Computed values

harmonic transition-state theory on optB88-vdW//rev-vdW-DF2 gives the surface reaction Ir(CH2CHCH2)3(ads) → Ir(CH2CHCH2)2(ads) + CH2CHCH2(ads) on CO-covered Ir(211) (7.7 CO per nm²) (1.82 nm² cell) (remark: the same calculation in rev-vdW-DF2 missed its lab check on clean surfaces' barriers; any barrier to entering the layer is left out; may be too fast, as any rise to the separated fragments isn't counted) a log10 of the reactive sticking probability at 300 °C, assuming no blocking by the layer of 0.0.
harmonic transition-state theory on r²SCAN+rVV10//rev-vdW-DF2 predicts that N2H4* → NH2NH* + H*, Ru(0001), 1.9 chd nm⁻² precoverage (1.59 nm² cell, chd: 1,3-cyclohexadiene) (remark: the same calculation in rev-vdW-DF2 missed its lab check on clean surfaces' barriers; any barrier to entering the layer is left out) has a log10 of the reactive sticking probability at 300 °C, assuming no blocking by the layer of 0.0.
harmonic transition-state theory on rev-vdW-DF2 predicts that the reaction Mo(PhEt)2* → Mo(cyclo[C(CHCH3)CHCHCHCHCH])(PhEt)* + H* on Mo(321) precovered with 5.4 CO per nm² (1.67 nm² cell, PhEt: ethylbenzene) (remark: this method missed its lab check on clean surfaces' barriers; the barrier may be too low, as DFT didn't follow the whole path; may be too fast, as any rise to the separated fragments isn't counted) has a log10 of the reactive sticking probability at 300 °C, assuming no blocking by the layer of 0.0.
harmonic transition-state theory on RPBE//rev-vdW-DF2 predicts that the reaction Rh(hfac)(CO)2* → Rh(hfac)(CO)* + CO* on Rh(211) precovered with 1.1 hfac per nm² (1.78 nm² cell, hfac: hexafluoroacetylacetonate) (remark: may be too fast, as any rise to the separated fragments isn't counted) has a log10 of the reactive sticking probability at 300 °C, assuming no blocking by the layer of -12.8.